Calculated properties

missing O atom near the interface of Al₂O₃ with 4H-SiC(0001), 3.4 Å into the amorphous Al2O3 from interface 1, the Si face, (0001), of 4H-SiC against Al2O3, total charge +1, reaction: H in the O vacancy → the vacancy + H on a nearby anion / r²SCAN + harmonic transition-state theory (remark: one path at one site in one model; may include a change elsewhere in the stack; more than one step, with one saddle converged; only H's modes are counted; no tunnelling; not checked against measurements) / forward kinetic isotope effect, kH/kD, at 125 °C 2.1 / forward kinetic isotope effect, kH/kD, at 400 °C 1.7
initially clean Nb(110) after adsorption of 6.5 Br atoms per nm², removal of one surface atom as NbBr3(g), A = 0.92 nm² per surface cell / r²SCAN+rVV10 (remark: not checked against measurements; an upper bound) / ΔE_rem (minimum over sites found, any ligands supplied by the surface) 8.68 eV
an α-In2Se3-type monolayer of In2S2Se (S-In-S-In-Se from the bottom), the polar form is the one with its fourfold metal below, uniform polarization reversal at fixed lattice / PBEsol (remark: not checked against measurements) / switching barrier from the polar form 44.67 meV per 5-atom cell / ΔEsw back from the reversed form 44.61 meV per 5-atom cell
elementary step C₂H₅* + * → C₂H₄* + H* on Mo₅Si₃(110) with Si termination / RPBE//rev-vdW-DF2 (remark: not checked against measurements) / energy change of the surface reaction, each species adsorbed on its own -0.24 eV
elementary step Ti(C₆H₆)₂* → Ti(C₆H₆)* + C₆H₆* on TiN(100) with mixed N/Ti termination / harmonic transition-state theory on r²SCAN+rVV10//rev-vdW-DF2 (remark: the same calculation in rev-vdW-DF2 missed its lab check on barriers; the path may rise further; only an estimate, as no saddle converged) / log10(kf/s⁻¹) at 200 °C -7.0 / log10(kf/s⁻¹) at 300 °C -3.3 / log10(kf/s⁻¹) at 400 °C -0.7 / log10 of the backward rate constant in site⁻¹ s⁻¹ at 300 °C and unit coverages -1.9 / log10 of the reaction probability per gas-surface collision at 300 °C -10.5
amorphous In-Ga-Zn oxide (In:Ga:Zn = 4:2:3), Zn atom (bonded to 3 O; to 4 O without the defect; 1.94 Å from the defect) at an O vacancy holding one H (charge -1; as H on metal; the missing O was bonded to 1 In, 1 Ga and 2 Zn; nearest metals Ga at 1.7 Å, Zn at 1.9 Å, Zn at 1.9 Å, In at 2.6 Å and Ga at 3.2 Å) / HSE06 on r²SCAN geometries (remark: such values missed their lab check; a learned potential made the glass; metals trap two of the electrons, and in HSE06 such forms are almost never as stable as charge +1) / zinc-67 quadrupolar coupling C_Q 27.8 MHz
4H-SiC (space group P6₃mc, #186), (B_{C} + P_{C}) complex, 4H polytype, charge +1, spin 1/2, on the quasi-cubic site of C and the quasi-cubic site of C, about C1 symmetry, nucleus: P with 4 Si at 2.15 to 2.17 Å, part of the defect, 3.02 Å from the atom with the most spin / DD-PBE0 on HSE06 geometries (remark: the isotropic part lacks core polarization) / isotropic ³¹P hyperfine coupling constant 69.0 MHz / axial hyperfine parameter b of phosphorus-31 (with A∥ = a + 2b) 37.9 MHz
clean InP(110) slab, etch step ClF3(g) → ClF2 (on 2 In) + F (on 1 P) (ClF3 breaking its Cl-F bond), A = 1.47 nm² per surface cell / RPBE//r²SCAN+rVV10 (remark: not checked against measurements) / E(product) − E(separated reactants) -3.81 eV
AlN, (Si_{Al} + Zr_{Al}) complex, charge +1, spin 1/2, about C1 symmetry, nucleus: Al with 4 N at 1.88 to 1.90 Å, 3.28 Å from the atom with the most spin / HSE06 (remark: the isotropic part lacks core polarization) / smallest-magnitude principal value of the ²⁷Al hyperfine tensor 7.46 MHz / intermediate-magnitude principal component of A(²⁷Al) 8.33 MHz / principal ²⁷Al hyperfine coupling of largest magnitude 11.0 MHz
β-Si₃N₄(0001) (NH₂: 6.0 nm⁻², NH: 6.0 nm⁻²), band of the Si-N stretch of NH2 bonded to Si (3 modes per cell) at the reacting site before the step N-H* + RuCp2 → N-Ru(C5H5)* + CpH, A_cell = 1.5 nm² / r²SCAN+rVV10 (remark: such values missed their lab check in r2SCAN+rVV10) / harmonic vibrational frequency of the band's lowest mode 833 cm^-1 / ω_harm (highest mode of the band) 846 cm^-1 / harmonic vibrational frequency for an electric field normal to the surface 846 cm^-1 / IR frequency in the harmonic approximation, with the E-field along the surface 833 cm^-1
SiO₂(101) (α-cristobalite, 4.9 single silanols/nm²), reaction O-H* + GeCl4 + pyridine → O-GeCl3* + pyridine·HCl (first ligand exchange), lateral cell size 1.63 nm² / r²SCAN+rVV10 / change in outward dipole moment per cell from the pre-reaction to the post-reaction surface (any gaseous product removed) 0.24 e Å
GaAs, (Cu_{Ga} + Liᵢ) complex, most stable configuration of each charge state / DD-r²SCAN / principal value of the isotropic elastic dipole tensor, P, for q = -1 and EF = E_VBM (positive = expansive) 0.6 eV
zinc-blende CdTe (space group F-43m), Ru on Cd's site, net spin 1 μB at charge +1 and 2 μB at charge 0, in a metastable form at charge 0 / r2SCAN (remark: such energies were too low in their lab check) / photon energy of vertical emission on electron capture at charge +1, if radiative 0.43 eV / vertical photoionization energy for electron emission from charge state 0 0.89 eV / vertical emission energy for radiative hole capture at charge state 0 0.29 eV / vertical absorption energy for exciting a valence band electron to the defect at charge +1 0.74 eV
ordered In₀.₅Al₀.₅P (space group P-4m2, #115), Ca_{Al} center / DD-RSH-CAM (remark: this method missed its lab check on levels) / zero-phonon line (ZPL) for electron capture at q = 0 2.13 eV / relaxation energy E_rel (electron capture, initial charge 0) 0.26 eV / average phonon energy for electron capture in charge state 0 27 meV / lower bound to the Huang-Rhys S factor for electron capture at a centre in charge state 0 9.5 / classical barrier for nonradiative electron capture in the 0 charge state 3.38 eV / Eem (radiative e⁻ capture, initial charge 0) 1.87 eV
amorphous Al2O3 on amorphous InGaZn4O7, O atom (bonded to 1 Ga at 1.86 Å and 3 Zn at 2.00 to 2.11 Å; 3.3 Å from the defect's centre; 4.2 Å into the amorphous InGaZn4O7 from the interface) at an O vacancy (charge +2; 1.0 Å into the amorphous InGaZn4O7 from the interface) in a stack / r²SCAN ΔSCF on HSE06 geometries (remark: atoms' shifts narrowly missed their lab check; one small model of the interface; includes a wider rearrangement of the stack) / ΔEB(O 1s) referenced to the average line position inside the a-InGaZn₄O₇ layer without the defect 0.54 eV
bare Rh(111), surface Rh atom (bonded to 9 Rh, and to 2 C of the adsorbate; 0.2 Å above the adsorbate-free surface's top heavy atom) beside reacted Cr(CO)6 (split into C4CrO4 (on Rh) and 2 × CO (on Rh)), coverage 1.01 per nm² / PBEsol ΔSCF on r²SCAN+rVV10 geometries (remark: its lab check passed, but had no case like this; other products may be lower) / Rh 3d5/2 core-level binding energy (CLBE, Fermi-level reference, aligned to one measured peak) 306.87 eV / EB(Rh 3d5/2) − EB(substrate Rh 3d5/2) -0.35 eV